PBEsol on r2SCAN+rVV10 geometries predicts that (In, F) co-substituted perovskite SrTiO3 (1 In on Ti sites and 1 F on O sites per 8 formula units) (stress-free P1 cell, most stable ordering found, pseudocubic frame with a ≤ b ≤ c) (remark: not checked against measurements) has a site-averaged aa component of the Sr Born effective charge tensor of 2.52 e, a bb component of the Born effective charge tensor averaged over Sr sites of 2.53 e, an avg. Sr Born effective charge (BEC, cc component) of 2.56 e, a site-averaged aa component of the Ti Born effective charge tensor of 6.54 e, a bb component of the Born effective charge tensor averaged over Ti sites of 6.63 e and an avg. Ti Born effective charge (BEC, cc component) of 6.14 e. PBEsol on r2SCAN+rVV10 geometries gives perovskite SrTiO3 with 2 Sn for Ti in 8 formula units (one quasi-random cell, stress-free, space group Cmc21, pseudocubic axes a ≤ b ≤ c) (remark: not checked against measurements; its symmetry isn't settled) a site-averaged aa component of the Sr Born effective charge tensor of 2.52 e, a bb component of the Born effective charge tensor averaged over Sr sites of 2.55 e, an avg. Sr Born effective charge (BEC, cc component) of 2.55 e, a site-averaged aa component of the Sn Born effective charge tensor of 4.25 e, a bb component of the Born effective charge tensor averaged over Sn sites of 5.12 e and an avg. Sn Born effective charge (BEC, cc component) of 5.12 e. PBEsol on r2SCAN+rVV10 geometries gives In-doped SrTiO3 perovskite with 1 In on Ti sites and 1 interstitial hydrogen per 8 f.u. (stress-free P1 cell, most stable ordering found, pseudocubic frame with a ≤ b ≤ c) (remark: not checked against measurements) a site-averaged aa component of the Sr Born effective charge tensor of 2.49 e, a bb component of the Born effective charge tensor averaged over Sr sites of 2.53 e, an avg. Sr Born effective charge (BEC, cc component) of 2.62 e, a site-averaged aa component of the Ti Born effective charge tensor of 6.63 e, a bb component of the Born effective charge tensor averaged over Ti sites of 6.20 e and an avg. Ti Born effective charge (BEC, cc component) of 5.93 e. PBEsol on r2SCAN+rVV10 geometries gives RP-phase Sr3Ti2O7 ((001) film clamped to the lattice of SrMoO3, space group Fmm2, the ideal Ruddlesden-Popper cell's axes a ≤ b) (remark: not checked against measurements; functionals give different space groups) a site-averaged aa component of the Sr Born effective charge tensor of 2.44 e, a bb component of the Born effective charge tensor averaged over Sr sites of 2.44 e, an avg. Sr Born effective charge (BEC, cc component) of 2.69 e, a site-averaged aa component of the Ti Born effective charge tensor of 6.60 e, a bb component of the Born effective charge tensor averaged over Ti sites of 6.60 e and an avg. Ti Born effective charge (BEC, cc component) of 5.94 e. PBEsol on r2SCAN+rVV10 geometries predicts that SrSnO3 with the perovskite structure (Pnma phase, (001) film biaxially strained by +1%, pseudocubic setting with a ≤ b) (remark: not checked against measurements) has a site-averaged aa component of the Sr Born effective charge tensor of 2.55 e, a bb component of the Born effective charge tensor averaged over Sr sites of 2.55 e, an avg. Sr Born effective charge (BEC, cc component) of 2.48 e, a site-averaged aa component of the Sn Born effective charge tensor of 4.31 e, a bb component of the Born effective charge tensor averaged over Sn sites of 4.31 e and an avg. Sn Born effective charge (BEC, cc component) of 4.26 e. PBEsol on r2SCAN+rVV10 geometries predicts that SrTiO3 perovskite containing 1 titanium vacancy and 2 oxygen vacancies per 8 formula units (stress-free P1 cell, most stable ordering found, pseudocubic frame with a ≤ b ≤ c) (remark: not checked against measurements) has a site-averaged aa component of the Sr Born effective charge tensor of 2.56 e, a bb component of the Born effective charge tensor averaged over Sr sites of 2.56 e, an avg. Sr Born effective charge (BEC, cc component) of 2.42 e, a site-averaged aa component of the Ti Born effective charge tensor of 6.06 e, a bb component of the Born effective charge tensor averaged over Ti sites of 6.04 e and an avg. Ti Born effective charge (BEC, cc component) of 6.07 e. PBEsol on r2SCAN+rVV10 geometries gives the 8-formula-unit perovskite SrTiO3 cell containing 1 Ti in place of Sr and 1 vacant Sr site (stress-free P1 cell, most stable ordering found, pseudocubic frame with a ≤ b ≤ c) (remark: not checked against measurements; functionals give different space groups) a site-averaged aa component of the Sr Born effective charge tensor of 2.52 e, a bb component of the Born effective charge tensor averaged over Sr sites of 2.54 e, an avg. Sr Born effective charge (BEC, cc component) of 2.63 e, a site-averaged aa component of the Ti Born effective charge tensor of 6.18 e, a bb component of the Born effective charge tensor averaged over Ti sites of 6.39 e and an avg. Ti Born effective charge (BEC, cc component) of 5.20 e. PBEsol on r2SCAN+rVV10 geometries predicts that a (111)-oriented SrTiO3/CaZrO3 perovskite superlattice (3 and 1 cation planes in turn, stress-free, space group R3, pseudocubic axes a ≤ b ≤ c) (remark: not checked against measurements) has a site-averaged aa component of the Sr Born effective charge tensor of 2.51 e, a bb component of the Born effective charge tensor averaged over Sr sites of 2.51 e, an avg. Sr Born effective charge (BEC, cc component) of 2.52 e, a site-averaged aa component of the Ca Born effective charge tensor of 2.48 e, a bb component of the Born effective charge tensor averaged over Ca sites of 2.48 e and an avg. Ca Born effective charge (BEC, cc component) of 2.49 e. PBEsol on r2SCAN+rVV10 geometries predicts that Ruddlesden-Popper Sr3Ti2O7 with 2 Ba for Sr in 2 formula units (lowest arrangement found, stress-free, space group I4/mmm, the ideal Ruddlesden-Popper cell's axes a ≤ b) (remark: not checked against measurements) has a site-averaged aa component of the Sr Born effective charge tensor of 2.36 e, a bb component of the Born effective charge tensor averaged over Sr sites of 2.36 e, an avg. Sr Born effective charge (BEC, cc component) of 2.98 e, a site-averaged aa component of the Ba Born effective charge tensor of 2.83 e, a bb component of the Born effective charge tensor averaged over Ba sites of 2.83 e and an avg. Ba Born effective charge (BEC, cc component) of 2.29 e. PBEsol on r2SCAN+rVV10 geometries gives perovskite SrTiO3 ((001) film clamped to the lattice of SrMoO3, space group Ima2, pseudocubic axes a ≤ b) (remark: not checked against measurements) a site-averaged aa component of the Sr Born effective charge tensor of 2.58 e, a bb component of the Born effective charge tensor averaged over Sr sites of 2.58 e, an avg. Sr Born effective charge (BEC, cc component) of 2.51 e, a site-averaged aa component of the Ti Born effective charge tensor of 6.33 e, a bb component of the Born effective charge tensor averaged over Ti sites of 6.33 e and an avg. Ti Born effective charge (BEC, cc component) of 7.13 e. PBEsol on r2SCAN+rVV10 geometries gives SrHfO3 with the perovskite structure (Pnma phase, (110) film biaxially strained by -2%, pseudocubic setting with a ≤ b) (remark: not checked against measurements) a site-averaged aa component of the Sr Born effective charge tensor of 2.53 e, a bb component of the Born effective charge tensor averaged over Sr sites of 2.53 e, an avg. Sr Born effective charge (BEC, cc component) of 2.45 e, a site-averaged aa component of the Hf Born effective charge tensor of 5.68 e, a bb component of the Born effective charge tensor averaged over Hf sites of 5.68 e and an avg. Hf Born effective charge (BEC, cc component) of 5.79 e. PBEsol on r2SCAN+rVV10 geometries predicts that SrTiO3 (perovskite, 4 f.u. cell, 1 Hf in place of Ti) (pseudomorphic (110) film on SrRuO3, P1 phase, pseudocubic frame with a ≤ b) (remark: not checked against measurements; for one orientation of the dopants) has a site-averaged aa component of the Sr Born effective charge tensor of 2.52 e, a bb component of the Born effective charge tensor averaged over Sr sites of 2.54 e, an avg. Sr Born effective charge (BEC, cc component) of 2.55 e, a site-averaged aa component of the Hf Born effective charge tensor of 6.42 e, a bb component of the Born effective charge tensor averaged over Hf sites of 6.40 e and an avg. Hf Born effective charge (BEC, cc component) of 6.56 e. PBEsol on r2SCAN+rVV10 geometries gives RP-phase Sr2ZrO4 (unstressed P42/ncm phase, ideal Ruddlesden-Popper setting with a ≤ b) (remark: not checked against measurements) a site-averaged aa component of the Sr Born effective charge tensor of 2.35 e, a bb component of the Born effective charge tensor averaged over Sr sites of 2.35 e, an avg. Sr Born effective charge (BEC, cc component) of 2.63 e, a site-averaged aa component of the Zr Born effective charge tensor of 5.85 e, a bb component of the Born effective charge tensor averaged over Zr sites of 5.85 e and an avg. Zr Born effective charge (BEC, cc component) of 4.98 e. PBEsol on r2SCAN+rVV10 geometries gives the Ruddlesden-Popper phase Sr3Ti2O7 with 1 Pb substituted for Sr in a cell of 2 formula units (stress-free, space group P1, the ideal Ruddlesden-Popper cell's axes a ≤ b) (remark: not checked against measurements) a site-averaged aa component of the Sr Born effective charge tensor of 2.48 e, a bb component of the Born effective charge tensor averaged over Sr sites of 2.49 e, an avg. Sr Born effective charge (BEC, cc component) of 2.66 e, a site-averaged aa component of the Pb Born effective charge tensor of 3.34 e, a bb component of the Born effective charge tensor averaged over Pb sites of 3.24 e and an avg. Pb Born effective charge (BEC, cc component) of 3.98 e. PBEsol on r2SCAN+rVV10 geometries gives (Al, F) co-substituted perovskite SrTiO3 (1 Al on Ti sites and 1 F on O sites per 8 formula units) (stress-free P1 cell, most stable ordering found, pseudocubic frame with a ≤ b ≤ c) (remark: not checked against measurements; its symmetry isn't settled) a site-averaged aa component of the Sr Born effective charge tensor of 2.52 e, a bb component of the Born effective charge tensor averaged over Sr sites of 2.52 e, an avg. Sr Born effective charge (BEC, cc component) of 2.62 e, a site-averaged aa component of the Ti Born effective charge tensor of 6.92 e, a bb component of the Born effective charge tensor averaged over Ti sites of 6.92 e and an avg. Ti Born effective charge (BEC, cc component) of 6.57 e. PBEsol on r2SCAN+rVV10 geometries predicts that a (110) superlattice of perovskite SrTiO3 and BaZrO3 (2 and 2 cation planes in turn, stress-free, space group P2, pseudocubic axes a ≤ b) (remark: not checked against measurements; its symmetry isn't settled) has a site-averaged aa component of the Sr Born effective charge tensor of 2.53 e, a bb component of the Born effective charge tensor averaged over Sr sites of 2.55 e, an avg. Sr Born effective charge (BEC, cc component) of 2.60 e, a site-averaged aa component of the Ba Born effective charge tensor of 2.72 e, a bb component of the Born effective charge tensor averaged over Ba sites of 2.75 e and an avg. Ba Born effective charge (BEC, cc component) of 2.81 e. PBEsol on r2SCAN+rVV10 geometries gives SrTiO3 (perovskite, 4 f.u. cell, 1 Ge in place of Ti) (sp. gr. P4/m, zero applied stress, pseudo-cubic basis with c ≥ b ≥ a) (remark: not checked against measurements) a site-averaged aa component of the Sr Born effective charge tensor of 2.56 e, a bb component of the Born effective charge tensor averaged over Sr sites of 2.56 e, an avg. Sr Born effective charge (BEC, cc component) of 2.57 e, a site-averaged aa component of the Ge Born effective charge tensor of 5.37 e, a bb component of the Born effective charge tensor averaged over Ge sites of 5.37 e and an avg. Ge Born effective charge (BEC, cc component) of 5.34 e. PBEsol on r2SCAN+rVV10 geometries predicts that a (111) superlattice of perovskite SrTiO3 and LaAlO3 (2 and 2 cation planes in turn, stress-free, space group R3, pseudocubic axes a ≤ b ≤ c) (remark: not checked against measurements; functionals give different space groups) has a site-averaged aa component of the Sr Born effective charge tensor of 2.61 e, a bb component of the Born effective charge tensor averaged over Sr sites of 2.61 e, an avg. Sr Born effective charge (BEC, cc component) of 2.61 e, a site-averaged aa component of the La Born effective charge tensor of 4.35 e, a bb component of the Born effective charge tensor averaged over La sites of 4.35 e and an avg. La Born effective charge (BEC, cc component) of 4.35 e. PBEsol on r2SCAN+rVV10 geometries gives SrHfO3 (perovskite, 8 f.u. cell, 1 Si in place of Hf) (sp. gr. R-3, zero applied stress, pseudo-cubic basis with c ≥ b ≥ a) (remark: not checked against measurements) a site-averaged aa component of the Sr Born effective charge tensor of 2.54 e, a bb component of the Born effective charge tensor averaged over Sr sites of 2.54 e, an avg. Sr Born effective charge (BEC, cc component) of 2.54 e, a site-averaged aa component of the Hf Born effective charge tensor of 5.66 e, a bb component of the Born effective charge tensor averaged over Hf sites of 5.66 e and an avg. Hf Born effective charge (BEC, cc component) of 5.66 e. PBEsol on r2SCAN+rVV10 geometries gives perovskite SrTiO3 with 1 La for Sr and 1 Al for Ti in 4 formula units (lowest arrangement found, (001) film clamped to the lattice of SrMoO3, space group P1, pseudocubic axes a ≤ b) (remark: not checked against measurements; for one orientation of the dopants) a site-averaged aa component of the Sr Born effective charge tensor of 2.61 e, a bb component of the Born effective charge tensor averaged over Sr sites of 2.59 e, an avg. Sr Born effective charge (BEC, cc component) of 2.57 e, a site-averaged aa component of the La Born effective charge tensor of 4.33 e, a bb component of the Born effective charge tensor averaged over La sites of 4.25 e and an avg. La Born effective charge (BEC, cc component) of 4.10 e. PBEsol on r2SCAN+rVV10 geometries predicts that the Ruddlesden-Popper phase Sr3Ti2O7 with 2 Sn substituted for Ti in a cell of 2 formula units (lowest arrangement found, stress-free, space group P21/m, the ideal Ruddlesden-Popper cell's axes a ≤ b) (remark: not checked against measurements) has a site-averaged aa component of the Sr Born effective charge tensor of 2.45 e, a bb component of the Born effective charge tensor averaged over Sr sites of 2.45 e, an avg. Sr Born effective charge (BEC, cc component) of 2.64 e, a site-averaged aa component of the Sn Born effective charge tensor of 5.00 e, a bb component of the Born effective charge tensor averaged over Sn sites of 5.00 e and an avg. Sn Born effective charge (BEC, cc component) of 4.17 e. PBEsol on r2SCAN+rVV10 geometries gives RP-phase Sr3Zr2O7 ((001) film at 0% biaxial strain, space group Cmc21, the ideal Ruddlesden-Popper cell's axes a ≤ b) (remark: not checked against measurements) a site-averaged aa component of the Sr Born effective charge tensor of 2.41 e, a bb component of the Born effective charge tensor averaged over Sr sites of 2.41 e, an avg. Sr Born effective charge (BEC, cc component) of 2.61 e, a site-averaged aa component of the Zr Born effective charge tensor of 5.85 e, a bb component of the Born effective charge tensor averaged over Zr sites of 5.85 e and an avg. Zr Born effective charge (BEC, cc component) of 5.34 e. PBEsol on r2SCAN+rVV10 geometries gives (La, N) co-substituted perovskite SrTiO3 (1 La on Sr sites and 1 N on O sites per 8 formula units) (stress-free P1 cell, most stable ordering found, pseudocubic frame with a ≤ b ≤ c) (remark: not checked against measurements) a site-averaged aa component of the Sr Born effective charge tensor of 2.54 e, a bb component of the Born effective charge tensor averaged over Sr sites of 2.55 e, an avg. Sr Born effective charge (BEC, cc component) of 2.59 e, a site-averaged aa component of the La Born effective charge tensor of 4.16 e, a bb component of the Born effective charge tensor averaged over La sites of 4.19 e and an avg. La Born effective charge (BEC, cc component) of 3.86 e. PBEsol on r2SCAN+rVV10 geometries predicts that SrTiO3 (perovskite, 4 f.u. cell, 1 Hf in place of Ti) ((111)-oriented P1 film, misfit strain um = 0%, pseudocubic lattice vectors ordered a ≤ b ≤ c) (remark: not checked against measurements; for one orientation of the dopants) has a site-averaged aa component of the Sr Born effective charge tensor of 2.51 e, a bb component of the Born effective charge tensor averaged over Sr sites of 2.51 e, an avg. Sr Born effective charge (BEC, cc component) of 2.60 e, a site-averaged aa component of the Hf Born effective charge tensor of 6.38 e, a bb component of the Born effective charge tensor averaged over Hf sites of 6.40 e and an avg. Hf Born effective charge (BEC, cc component) of 6.50 e. PBEsol on r2SCAN+rVV10 geometries gives SrTiO3 (perovskite, 4 f.u. cell, 1 Zr in place of Ti) ((001) film, +3% epitaxial strain, P1 structure, pseudocubic cell with a ≤ b) (remark: not checked against measurements; for one orientation of the dopants; its symmetry isn't settled) a site-averaged aa component of the Sr Born effective charge tensor of 2.59 e, a bb component of the Born effective charge tensor averaged over Sr sites of 2.59 e, an avg. Sr Born effective charge (BEC, cc component) of 2.46 e, a site-averaged aa component of the Zr Born effective charge tensor of 6.28 e, a bb component of the Born effective charge tensor averaged over Zr sites of 6.28 e and an avg. Zr Born effective charge (BEC, cc component) of 6.43 e. PBEsol on r2SCAN+rVV10 geometries predicts that the Ruddlesden-Popper phase Sr2TiO4 with 1 Sn substituted for Ti in a cell of 4 formula units (unstressed P4/m phase, ideal Ruddlesden-Popper setting with a ≤ b) (remark: not checked against measurements) has a site-averaged aa component of the Sr Born effective charge tensor of 2.38 e, a bb component of the Born effective charge tensor averaged over Sr sites of 2.38 e, an avg. Sr Born effective charge (BEC, cc component) of 2.71 e, a site-averaged aa component of the Sn Born effective charge tensor of 4.94 e, a bb component of the Born effective charge tensor averaged over Sn sites of 4.94 e and an avg. Sn Born effective charge (BEC, cc component) of 3.90 e. PBEsol on r2SCAN+rVV10 geometries predicts that Ruddlesden-Popper Sr3Sn2O7 (stress-free, space group Cmc21, the ideal Ruddlesden-Popper cell's axes a ≤ b) (remark: not checked against measurements) has a site-averaged aa component of the Sr Born effective charge tensor of 2.43 e, a bb component of the Born effective charge tensor averaged over Sr sites of 2.43 e, an avg. Sr Born effective charge (BEC, cc component) of 2.62 e, a site-averaged aa component of the Sn Born effective charge tensor of 4.28 e, a bb component of the Born effective charge tensor averaged over Sn sites of 4.28 e and an avg. Sn Born effective charge (BEC, cc component) of 3.85 e. PBEsol on r2SCAN+rVV10 geometries gives perovskite SrTiO3:Mg,Ta (1 Mg_Ti + 2 Ta_Ti per 8 f.u.) (stress-free P1 cell, most stable ordering found, pseudocubic frame with a ≤ b ≤ c) (remark: not checked against measurements; its symmetry isn't settled) a site-averaged aa component of the Sr Born effective charge tensor of 2.53 e, a bb component of the Born effective charge tensor averaged over Sr sites of 2.53 e, an avg. Sr Born effective charge (BEC, cc component) of 2.62 e, a site-averaged aa component of the Mg Born effective charge tensor of 2.59 e, a bb component of the Born effective charge tensor averaged over Mg sites of 2.59 e and an avg. Mg Born effective charge (BEC, cc component) of 2.72 e. PBEsol on r2SCAN+rVV10 geometries gives nonstoichiometric perovskite SrHfO3 missing 1 Sr and 1 O per 8-formula-unit supercell (cell relaxed to zero stress, most favorable configuration found, in space group Pm, pseudocubic coordinate system with a ≤ b ≤ c) (remark: not checked against measurements) a site-averaged aa component of the Sr Born effective charge tensor of 2.47 e, a bb component of the Born effective charge tensor averaged over Sr sites of 2.46 e, an avg. Sr Born effective charge (BEC, cc component) of 2.48 e, a site-averaged aa component of the Hf Born effective charge tensor of 5.66 e, a bb component of the Born effective charge tensor averaged over Hf sites of 5.72 e and an avg. Hf Born effective charge (BEC, cc component) of 5.18 e. PBEsol on r2SCAN+rVV10 geometries predicts that SrTiO3 (perovskite, 8 f.u. cell, 1 Ba in place of Sr) (sp. gr. R3m, zero applied stress, pseudo-cubic basis with c ≥ b ≥ a) (remark: not checked against measurements) has a site-averaged aa component of the Sr Born effective charge tensor of 2.56 e, a bb component of the Born effective charge tensor averaged over Sr sites of 2.56 e, an avg. Sr Born effective charge (BEC, cc component) of 2.56 e, a site-averaged aa component of the Ba Born effective charge tensor of 2.75 e, a bb component of the Born effective charge tensor averaged over Ba sites of 2.75 e and an avg. Ba Born effective charge (BEC, cc component) of 2.75 e. PBEsol on r2SCAN+rVV10 geometries predicts that perovskite SrTiO3:La,Na (1 La_Sr + 1 Na_Sr per 4 f.u.) (stress-free P1 cell, most stable ordering found, pseudocubic frame with a ≤ b ≤ c) (remark: not checked against measurements; its symmetry isn't settled) has a site-averaged aa component of the Sr Born effective charge tensor of 2.47 e, a bb component of the Born effective charge tensor averaged over Sr sites of 2.48 e, an avg. Sr Born effective charge (BEC, cc component) of 2.60 e, a site-averaged aa component of the Na Born effective charge tensor of 1.16 e, a bb component of the Born effective charge tensor averaged over Na sites of 1.19 e and an avg. Na Born effective charge (BEC, cc component) of 1.19 e. PBEsol on r2SCAN+rVV10 geometries predicts that SrTiO3 (perovskite, 8 f.u. cell, 1 Si in place of Ti) (sp. gr. R-3, zero applied stress, pseudo-cubic basis with c ≥ b ≥ a) (remark: not checked against measurements) has a site-averaged aa component of the Sr Born effective charge tensor of 2.55 e, a bb component of the Born effective charge tensor averaged over Sr sites of 2.55 e, an avg. Sr Born effective charge (BEC, cc component) of 2.55 e, a site-averaged aa component of the Ti Born effective charge tensor of 7.12 e, a bb component of the Born effective charge tensor averaged over Ti sites of 7.12 e and an avg. Ti Born effective charge (BEC, cc component) of 7.12 e.